Simulation summary

## Cu4Al2InGaO8 (space group C2/m)
hybrid DFT (HSE06) results
formation energy: -1.71 eV per atom

## tritin tetroxide (space group P21/c), Ti(Sn) (6-fold site), sublattice concentration 1/12
rVV10 results
substitution energy: -4.11 eV

## ZrNbSn(1 0 0) surface (space group I4/mmm), 8.0 Å thick film
MACE-MPA-0 (machine-learned potential) results
surface energy: 1.65 J/m²

## Ta2WCu, (110)-oriented film, ca. 9 Å thick
LDA (VWN) results
density of states within about 0.2 eV of the Fermi level: 0.827 states/eV per atom

## CaScCuS2Te (space group Cmcm)
DFT (LDA) results
calculated gap between filled and empty levels: 0.025 eV

## Pt8Ge(0 0 1) surface (space group I4/mmm), 7.9 Å thick film
r2SCAN+SOC results
density of states within about 0.2 eV of the Fermi level: 0.951 states/eV per atom

## Ta8CoNi3Al12 (space group R-3m)
DFT (PBEsol) results
volume: 14.5 Å³ per atom

## Ag5In3 (space group P3m1)
hybrid DFT (HSE06) results
density of states within about 0.4 eV of the Fermi level: 0.293 states/eV per atom